First-principles data

- gaseous WSCl4⁻, doublet, anion of: tetrachlorosulfidotungsten: ωB97X-D3(BJ) d(W–S) 2.093 angstrom, tungsten–chlorine distance (centre to ligand) 2.343 angstrom, smallest Cl–W–Cl bond angle 85 °, largest angle subtended at W by two Cl atoms 147 °, smallest angle between W–Cl and W–S bonds at the same W atom 106 °, largest angle subtended at W by Cl and S 107 °
- gaseous WSCl4, name: tetrachlorosulfidotungsten: ωB97X-D3(BJ) d(W–S) 2.063 angstrom, tungsten–chlorine distance (centre to ligand) 2.280 angstrom, smallest Cl–W–Cl bond angle 86 °, largest angle subtended at W by two Cl atoms 151 °, angle Cl-W-S 105 °
- copper (space group Fm-3m, #225), W-S pair (W on Cu's site and S on Cu's site), 108-site supercell: DFT-r2SCAN pair separation r(W–S) for the most stable structure identified 2.38 angstrom